Computed values

compound, symmetry, case, method, remark, result
orthorhombic YMnFeSi2, F222, F222 order, PET-OMat-S (machine-learned potential), -, bulk elastic modulus 129 GPa
Ra2LaOsO6, Fm-3m, -, MS1, -, V/N 16.4 A^3/atom
trigonal Hf2Ta2S5Se3, P3m1, -, r2SCAN-L, doubtful: it includes the strain energy of another functional's geometry, formation enthalpy -1.32 eV per atom
monoclinic C2F4, P2_1/c, at 2 GPa, B1WC, -, calculated E_gap 6.66 eV
orthorhombic Sc2SiSe, Cmcm, -, PET-MAD-S 1.6 (machine-learned potential), -, formation enthalpy -1.37 eV per atom
monoclinic SrZn2YTe4, P2/m, -, BEEF-vdW, -, V/N 31.5 A^3/atom
monoclinic TiNbO4, C2/m, -, PBEsol, -, formation enthalpy -2.85 eV per atom
perovskite MgGeO3, Pnma, -, LDA, -, electron effective mass m* 0.37 m₀